Computed values

TbFeN<sub>2</sub> [P4/mmm] was studied in derived from VASP (r2SCAN) and from harmonic phonons (PBEsol), where its ρc_v (PBEsol, harmonic, 298 K) equals 2.75 MJ/(m³·K).
Within derived from our DFT code (r2SCAN) and from harmonic phonons (PBEsol), ZrNi<sub>2</sub>P<sub>2</sub> [I4/mmm] is found to have a ρc_v (PBEsol, harmonic, 298 K) of 2.83 MJ/(m³·K).
ZrN<sub>2</sub> [I4/mcm] was studied in derived from VASP (r2SCAN) and from harmonic phonons (PBEsol), where its ρc_v (PBEsol, harmonic, 298 K) equals 2.81 MJ/(m³·K).
PrAlO<sub>3</sub> [R-3c] was studied in derived from VASP (r2SCAN) and from harmonic phonons (PBEsol), where its ρc_v (PBEsol, harmonic, 298 K) equals 2.88 MJ/(m³·K).